Simulation summary

* Mg6S5 (space group C2/m): r²SCAN mean distance from the Mg site to its 5 nearest neighbours 2.587 Å